Computed values

According to r2SCAN, the point defect Au$_{Pt}$ (14-fold site) in rhombohedral Mg$_4$Pt$_3$ in R$\bar{3}$m, No. 166 (1 out of 12) has a lattice constant a of 4.461 Å, a lattice constant c of 21.34 Å, a mean distance from the doped site to its 14 nearest neighbours of 2.922 Å and a change in volume per atom of 0.742 %.
At the HSE06 level, the tetragonal NbAlC(110) surface in P4/nmm, No. 129 (8.9-Å-thick slab) shows a calculated band gap of 0.00 eV.
At the r2SCAN+SOC level, the (110) surface of Nb5Mo4Ru in P4/mmm (9.0 Å film) (remark: doubtful: it includes the strain energy of another functional's geometry) shows a surface energy of 2.69 J/m2.
At the r2SCAN level, the (10-10) surface of Ca3ZnAl3Ge2 in P-62m (6.0 Å film) shows a surface energy of 1.07 J/m2.
At the mTASK level, an atomically thin sheet of monoclinic Pt$_3$SeS$_5$ in Cm, No. 8 (N = 2 layers) (remark: doubtful) shows a mean electron mass of 0.50 m_e.
According to PBEsol, Zn substituting for Fe (next to 4 B, 8 Co, 1 Fe and 2 Ni) in Fe3Co4NiB4 in Cmm2 (1 in 9) has a density of states within about 0.4 eV of the Fermi level of 0.878 states/eV per atom, a spin polarisation near the Fermi level of -33.23 %, a net spin moment of the cell of 24.27 μB and a largest spin moment on one atom of 1.922 μB.
According to vdW-DF-cx, Au substituting for Rh in TiRh3 in Pm-3m (1 in 24) has a density of states within about 0.4 eV of the Fermi level of 0.866 states/eV per atom.
According to PBEsol, the point defect Si$_{Ge}$ in cubic V$_7$Ge in Pm$\bar{3}$, No. 200 (1 out of 4) has a substitution energy of -0.43 eV.
According to r2SCAN, orthorhombic Rb$_2$CuAuIBr$_5$ in Fmm2, No. 42 has a mean electron mass of 0.29 m_e.
At the MACE-MPA-0 (machine-learned potential) level, substitutional vanadium on the Ti site (site 2 of 2) in hexagonal Ti$_4$GaC$_2$Se in P$\bar{6}$m2, No. 187 (1 out of 16) shows a substitution energy of 0.51 eV.
At the HSE06 level, the monoclinic Hg$_2$ZnSeTe$_2$(010) surface in Cm, No. 8 (6.6-Å-thick slab) shows an electron affinity of 3.87 eV.
According to PBEsol+U, the neutral point defect Va$_{O}$ (site 2 of 3) in monoclinic BaV$_2$O$_6$ in C2/m, No. 12 (27-atom simulation cell) has a net spin moment of the cell of 2 μB and a largest spin moment on one atom of 0.824 μB.
According to r2SCAN+D3(BJ)-ATM, the (100) surface of Rb4IrO4 in I4/m (16.3 Å film) (remark: not the ground state; doubtful: it includes the strain energy of another functional's geometry) has a surface energy of 0.61 J/m2.
At the mBEEF level, the tetragonal Hf$_4$FeSi(110) surface in P4/mcc, No. 124 (9.0-Å-thick slab) shows a work function of 3.24 eV.
According to PBEsol, monoclinic RbAlSe$_2$ in C2/c, No. 15 has a longitudinal speed of sound in a polycrystal of 2.661 km/s, a transverse speed of sound in a polycrystal of 1.464 km/s and an elastic Debye temperature of 154.7 K.
According to r2SCAN+D3(BJ), the A-type Y$_2$O$_3$(10$\bar{1}$1) surface (22.1-Å-thick slab) has an electron affinity of 1.05 eV. In the lab, Y2O3 (Ia-3) shows an electron affinity of 1.84 eV.
According to RS-DDH, the point defect Pb$_{P}$ (3-fold site) in orthorhombic MgP$_2$ in Cmce, No. 64 (1 out of 48) has a calculated widest gap near the Fermi level of 0.482 eV, a calculated gap between filled and empty levels of 0.482 eV, a net spin moment of the cell of 1 μB and a largest spin moment on one atom of 0.175 μB.
According to OFR2, the monoclinic Ca$_2$Cu$_2$Sn(100) surface in C2/c, No. 15 (14.1-Å-thick slab) (remark: doubtful: it includes the strain energy of another functional's geometry) has a surface energy of 0.92 J/m2.
At the HISS level, the monoclinic Hf$_2$Ti$_3$Ge$_4$(010) surface in P2$_1$/c, No. 14 (10.3-Å-thick slab) shows a work function of 3.33 eV.
According to r2SCAN, the neutral point defect v$_{Te}$ (next to 3 Hg and 1 Zn) in trigonal MgHgZn$_2$Te$_4$ in P3m1, No. 156 (32-atom supercell, referenced to the pure elements) has a defect formation energy of 1.91 eV.
According to r2SCAN, monoclinic LaBrI$_2$ in P2$_1$/m, No. 11 has a volume of 37.4 Å³/atom.
According to rVV10, Ni3GaTe2 in P63/mmc has an energy of formation of -0.24 eV/atom.
According to r2SCAN, a neutral As vacancy in SrAsH in P21/m (48-atom cell, from the pure elements) (remark: doubtful) has a defect formation energy of 2.23 eV.
According to HSEsol, the point defect N$_{O}$ in a sheet of Sr$_2$ZnO$_2$I$_2$ (1 out of 8) has an ionization energy of 6.03 eV.
At the PBEsol level, the neutral point defect C$_{i}$ in cubic Ti$_6$PtIn in Pm$\bar{3}$, No. 200 (32-atom simulation cell) shows a density of states within about 0.4 eV of the Fermi level of 1.103 states/eV per atom.
At the HSE06 level, orthorhombic InAl$_3$P$_2$Sb$_2$ in Cmm2, No. 35 shows a calculated widest gap near the Fermi level of 1.124 eV and a calculated gap between filled and empty levels of 1.124 eV.
According to r2SCAN+D4, the point defect I$_{Se}$ in trigonal La$_3$BiSe$_2$ in P$\bar{3}$m1, No. 164 (1 out of 8) has a substitution energy of 1.77 eV.
At the r2SCAN level, the point defect Mn$_{Ge}$ in C11b MoGe$_2$ (x_Mn = 5.56%) shows a density of states within about 0.4 eV of the Fermi level of 0.283 states/eV per atom, a spin polarisation near the Fermi level of 26.12 %, a net spin moment of the cell of 3.606 μB and a largest spin moment on one atom of 3.958 μB.
According to BEEF-vdW, the rhombohedral Pt$_6$Ga$_8$Ge(10$\bar{1}$1) surface in R$\bar{3}$, No. 148 (11.8-Å-thick slab) (remark: doubtful: it includes the strain energy of another functional's geometry) has a surface energy of 1.10 J/m2.
At the PBEsol level, the neutral point defect v$_{Mg}$ in cubic Ba$_3$MgO in Pm$\bar{3}$m, No. 221 (40-atom supercell, referenced to the pure elements) shows a defect formation energy of 0.84 eV.
According to r2SCAN, Cs2AuCuTeSe in P1 has a bulk modulus of 14 GPa.
According to r2SCAN, the monoclinic Y$_2$Cu$_2$Ga(100) surface in C2/c, No. 15 (9.1-Å-thick slab) has a density of states within about 0.2 eV of the Fermi level of 0.800 states/eV per atom.